With DFT (PBEsol), we obtain for O/Ru(10-10) (single adatom) a distance to the nearest Ru atom (at its lowest site) of 2.01 Å, a height above the clean surface's outermost atom (at its lowest site) of 1.09 Å, a Bader charge (at its lowest site) of -0.83 e and a magnitude of its Hirshfeld spin moment (at its lowest site) of 0.00 μB.